Task: estimate the r2SCAN meta-GGA result for amorphous oxide of gallium and tin, metal atomic ratio 1:1 (remark: a learned potential made the glass; not checked against measurements).
Answer: share of linked metal-oxygen polyhedra that share a corner 77 %, share of linked metal-oxygen polyhedra that share an edge 23 % and share of linked metal-oxygen polyhedra that share a face 0 %